Calculated properties

1. Ti3RuAg4 in P4/mmm: MACE-MPA-0 (machine-learned potential) C44 41.57 GPa, Poisson's ratio (Voigt–Reuss–Hill average) 0.394
2. Zn6SeTe5 in No. 156: Stillinger-Weber (force field) C44 21.95 GPa, Poisson's ratio (Voigt–Reuss–Hill average) 0.325, polycrystalline P-wave velocity 4.008 km/s, aggregate shear-wave velocity VS 2.043 km/s, Debye temperature from elastic constants 226.1 K
3. V3Pd2 in No. 139: PET-OMat-S (machine-learned potential) C44 61.52 GPa, Poisson's ratio (Voigt–Reuss–Hill average) 0.370, polycrystalline P-wave velocity 5.258 km/s, aggregate shear-wave velocity VS 2.390 km/s, Debye temperature from elastic constants 331.4 K
4. ZrCuIn in No. 216: GAM C44 47.46 GPa, Poisson's ratio (Voigt–Reuss–Hill average) 0.240, polycrystalline P-wave velocity 4.593 km/s, aggregate shear-wave velocity VS 2.686 km/s, Debye temperature from elastic constants 321.2 K
5. TaZrB4 in P6/mmm: PET-OMAD-S (machine-learned potential) C44 234.2 GPa, Poisson's ratio (Voigt–Reuss–Hill average) 0.160, polycrystalline P-wave velocity 7.362 km/s, aggregate shear-wave velocity VS 4.684 km/s, Debye temperature from elastic constants 724.6 K
6. NbNi3 in No. 69: PET-OMAD-S (machine-learned potential) C44 122.5 GPa, maximum phonon frequency at Γ (simulation cell) 260.9 cm⁻¹, Poisson's ratio (Voigt–Reuss–Hill average) 0.298, polycrystalline P-wave velocity 6.048 km/s, aggregate shear-wave velocity VS 3.243 km/s, Debye temperature from elastic constants 472.2 K
7. RbLiZnSe2 in No. 119: SevenNet-0 (machine-learned potential) C44 6.67 GPa, Poisson's ratio (Voigt–Reuss–Hill average) 0.291, polycrystalline P-wave velocity 2.906 km/s, aggregate shear-wave velocity VS 1.578 km/s, Debye temperature from elastic constants 178.1 K
8. Fe7Mn in No. 229: DFT-HSE06 C44 88.84 GPa, maximum site-projected spin moment 3.930 μB, Poisson's ratio (Voigt–Reuss–Hill average) 0.320, polycrystalline P-wave velocity 5.610 km/s, aggregate shear-wave velocity VS 2.886 km/s, Debye temperature from elastic constants 410.6 K
9. TaAu2 in No. 191: PET-OMAD-S (machine-learned potential) C44 50.55 GPa, Poisson's ratio (Voigt–Reuss–Hill average) 0.345, polycrystalline P-wave velocity 4.040 km/s, aggregate shear-wave velocity VS 1.963 km/s, Debye temperature from elastic constants 256.8 K
10. BaLaCa2Pt in No. 123: PET-OMat-S (machine-learned potential) C44 11.24 GPa, Poisson's ratio (Voigt–Reuss–Hill average) 0.303, polycrystalline P-wave velocity 3.113 km/s, aggregate shear-wave velocity VS 1.656 km/s, Debye temperature from elastic constants 162.2 K
11. YNi3Zn2 in No. 191: SevenNet-l3i5 (machine-learned potential) C44 56.41 GPa, Poisson's ratio (Voigt–Reuss–Hill average) 0.312, polycrystalline P-wave velocity 5.327 km/s, aggregate shear-wave velocity VS 2.786 km/s, Debye temperature from elastic constants 377.7 K
12. Sc2AsSe in No. 123: PET-OMAD-S (machine-learned potential) C44 35.74 GPa, Poisson's ratio (Voigt–Reuss–Hill average) 0.262, polycrystalline P-wave velocity 5.603 km/s, aggregate shear-wave velocity VS 3.184 km/s, Debye temperature from elastic constants 390.2 K
13. WRh2Al in P4/mmm: PET-OMAD-S (machine-learned potential) C44 156.9 GPa, Poisson's ratio (Voigt–Reuss–Hill average) 0.270, polycrystalline P-wave velocity 5.715 km/s, aggregate shear-wave velocity VS 3.206 km/s, Debye temperature from elastic constants 443.1 K
14. Hf4GeC2S in No. 187: PET-OMat-S (machine-learned potential) C44 121.8 GPa, Poisson's ratio (Voigt–Reuss–Hill average) 0.230, polycrystalline P-wave velocity 5.106 km/s, aggregate shear-wave velocity VS 3.025 km/s, Debye temperature from elastic constants 400.1 K
15. Cu2ScAlO4 in No. 166, 1/1 superlattice: DFT-PBEsol C44 25.93 GPa, Poisson's ratio (Voigt–Reuss–Hill average) 0.342, polycrystalline P-wave velocity 6.972 km/s, aggregate shear-wave velocity VS 3.418 km/s, Debye temperature from elastic constants 509.6 K
16. ZrPt2Zn in No. 123: SevenNet-0 (machine-learned potential) C44 62.30 GPa, Poisson's ratio (Voigt–Reuss–Hill average) 0.387, polycrystalline P-wave velocity 4.375 km/s, aggregate shear-wave velocity VS 1.881 km/s, Debye temperature from elastic constants 247.7 K
17. NaGeSb in No. 160: PET-OMat-S (machine-learned potential) C44 10.17 GPa, Poisson's ratio (Voigt–Reuss–Hill average) 0.257, polycrystalline P-wave velocity 3.372 km/s, aggregate shear-wave velocity VS 1.928 km/s, Debye temperature from elastic constants 208.7 K
18. TeAsI in P63mc: MACE-MPA-0+D3(BJ) (machine-learned potential) C44 7.87 GPa, Poisson's ratio (Voigt–Reuss–Hill average) 0.303
19. KIrS2 in No. 164: PET-MAD-S 1.6 (machine-learned potential) C44 27.43 GPa, Poisson's ratio (Voigt–Reuss–Hill average) 0.286, polycrystalline P-wave velocity 4.359 km/s, aggregate shear-wave velocity VS 2.388 km/s, Debye temperature from elastic constants 290.6 K
20. Al2SnTe in No. 122: PET-MAD-S 1.6 (machine-learned potential) C44 34.47 GPa, Poisson's ratio (Voigt–Reuss–Hill average) 0.235, polycrystalline P-wave velocity 4.278 km/s, aggregate shear-wave velocity VS 2.517 km/s, Debye temperature from elastic constants 266.7 K
21. HfSi3C4 in No. 115: GFN1-xTB (tight binding) (remark: doubtful: the cell is unstable against strain in DFT) C44 27.24 GPa, Poisson's ratio (Voigt–Reuss–Hill average) 0.354, polycrystalline P-wave velocity 6.792 km/s, aggregate shear-wave velocity VS 3.226 km/s, Debye temperature from elastic constants 465.6 K
22. SrSnS2 in P4/mmm: DFT-PBEsol C44 16.10 GPa, Poisson's ratio (Voigt–Reuss–Hill average) 0.280, polycrystalline P-wave velocity 4.674 km/s, aggregate shear-wave velocity VS 2.583 km/s, Debye temperature from elastic constants 292.2 K
23. Sr4BiTe2Br in I4/mmm: PET-OMat-S (machine-learned potential) C44 12.69 GPa, Poisson's ratio (Voigt–Reuss–Hill average) 0.241, polycrystalline P-wave velocity 3.215 km/s, aggregate shear-wave velocity VS 1.877 km/s, Debye temperature from elastic constants 184.3 K
24. HfZrIn in No. 129: MACE-MPA-0 (machine-learned potential) C44 15.90 GPa, Poisson's ratio (Voigt–Reuss–Hill average) 0.367, polycrystalline P-wave velocity 3.812 km/s, aggregate shear-wave velocity VS 1.746 km/s, Debye temperature from elastic constants 205.1 K